Calculated properties

| compound | system | method | remark | defect level (+2/+1) above EV of a-In2O3 [eV] | defect level (+2/0) above EV of a-In2O3 [eV] |
|---|---|---|---|---|---|
| an O vacancy near the interface of amorphous HfO2 on amorphous In2O3 | 5.4 Å into the amorphous HfO2 from interface 1 | HISS | one site in one model; one charge is only metastable; the defect moves or rebonds away from this site; a lower structure may be missing; the same calculation in HSE06 missed its lab check | 5.99 | 4.74 |